DFT results

With r2SCAN, we obtain for Si solute in TiAl3 intermetallic (#139) (chemical potentials bounded by the elemental phases or spontaneous vacancy formation, competing compounds not considered) (remark: this method missed its lab check; this route is in doubt) an equilibrium activation energy Q for diffusion via Al vacancies in the Ti-rich limit, measured from its lowest-energy site of 2.97 eV and an equilibrium activation energy Q for diffusion via Al vacancies in the Al-rich limit, measured from its lowest-energy site of 3.55 eV.
Calculations on Rh solute in Al3Sc intermetallic (#221) (chemical potentials bounded by the elemental phases or spontaneous vacancy formation, competing compounds not considered) with PBEsol on r2SCAN geometries (remark: the same calculation in r2SCAN missed its lab check) yield an equilibrium activation energy Q for diffusion via Al vacancies in the Al-rich limit, measured from its lowest-energy site of 3.35 eV and an equilibrium activation energy Q for diffusion via Al vacancies in the Sc-rich limit, measured from its lowest-energy site of 2.72 eV.
Calculations on dissolved Li in CuAl2 (I4/mcm) (rich limits set by the pure elements or spontaneous vacancies, ignoring other compounds) with PBEsol on r2SCAN geometries (remark: the same calculation in r2SCAN missed its lab check; this route is in doubt) yield an equilibrium activation energy Q for diffusion via Al vacancies in the Cu-rich limit, measured from its lowest-energy site of 1.71 eV and an equilibrium activation energy Q for diffusion via Al vacancies in the Al-rich limit, measured from its lowest-energy site of 1.98 eV.